MoO2Cl2 on Mo(110) / rev-vdW-DF2 / change in zero-point energy upon adsorption: -0.01 eV / net Bader charge of the adsorbate: -2.43 e / adsorption-induced work function shift Δφ for a surface area of 1.12 nm² per adsorbate: -0.25 eV / highest harmonic vibrational frequency of the adsorbate: 519 cm⁻¹
diamond cubic silicon (#227), nearest-neighbor Pt_Si–O_i pair, charge +1, spin 1/2, about Cs symmetry, nucleus: Si with 3 Si at 2.36 to 2.39 Å and 1 Pt at 2.37 Å, 2.37 Å from the atom with the most spin, mean of 2 alike / PBEsol on HSE06 geometries (remark: probably depends on the cell's size) / net unpaired spin inside the atomic Voronoi polyhedron: 0.057 electrons
β-Ga2O3 (C2/m) with 5.56% S occupancy of the O sublattice (N_S = 3.2×10²¹ cm⁻³), periodic array of neutral dopants, site beside 3 Ga (1 of them tetrahedral), at the undoped r2SCAN lattice, no spin-orbit coupling / HSE06 on r²SCAN geometries (remark: not checked against measurements) / number of itinerant carriers in the host bands per dopant: 0.00 / computed bandgap of the undoped material: 4.151 eV / computed occupied–unoccupied gap of the doped cell on the sampled k-grid: 3.418 eV
EtOH adsorbed on fluorinated rutile SnO2(110), with 4.7 terminal F and 4.7 bridging F per nm², non-dissociative adsorption, θ = 0.78 nm⁻² / rev-vdW-DF2//r²SCAN+rVV10 (remark: not checked against measurements; depends on the slab's thickness) / adsorbate binding energy E_b (more negative = stronger binding): -0.76 eV
near-interfacial C_i defect in the SiO2-on-4H-SiC(11-20) structure, 0.8 Å into the amorphous SiO2 from interface 1, bonded to 1 C + 1 O at charge +2, bonded to 1 C + 1 O + 1 Si at charge 0 / TASK (remark: one site in one model; the same calculation in HSE06 missed its lab check) / +2/0 trap level above the valence band edge of 4H-SiC: 1.09 eV
niobium trialuminide (#139), Ru_Nb, D0₂₂ phase / r2SCAN (remark: not checked against measurements) / relative formation energy of Ru (most stable site = 0) under extreme Al-rich conditions, at which a native defect forms at no energy cost: 0.00 eV / relative formation energy of Ru (most stable site = 0) under extreme Nb-rich conditions, at which a native defect forms at no energy cost: 0.68 eV / formation energy relative to the most stable Ru site, at the midpoint of the chemical potential range: 0.00 eV
a-InGaZnO (In:Ga:Zn = 1:1:2), In atom (bonded to 6 O; 3.34 Å from the defect) at interstitial H (charge -1; as H on metal; nearest metals Ga at 1.6 Å, Zn at 1.9 Å, Zn at 2.3 Å, In at 3.0 Å and Zn at 3.2 Å) / HSE06 on r²SCAN geometries (remark: such values missed their lab check, which had only other elements; a learned potential made the glass; usually not the lowest form at this charge; includes a lasting rearrangement of the glass) / ¹¹⁵In NQCC (C_Q): -264 MHz
SiHCl2 adsorbed on the Cl-precovered Si-terminated C54-TiSi2(111) surface (10.3 Cl/nm²), 1.36 nm² of surface per periodic cell / optB88-vdW//rev-vdW-DF2 (remark: the same calculation in rev-vdW-DF2 missed its lab check on clean surfaces; the surface itself rearranges; the layer rearranges into a higher form than its reference, and a lower one may exist; an adsorbed state may be short-lived; the layer has a lower arrangement that the search missed; may include a further rebuilding of the surface) / ΔE_f (vs. HCl(g), SiH4(g), H2(g)): -1.91 eV / change in adsorption energy relative to the clean surface (positive = weaker binding): 0.43 eV